At the MACE-MPA-0 (machine-learned potential) level, Ba₂AgO₄ [I4/mmm, tetragonal] shows a volume of 17.0 Å³ per atom.
At the MS0 level, NaCd₂InS₄ [Cm, monoclinic] shows a volume of 26.1 Å³ per atom.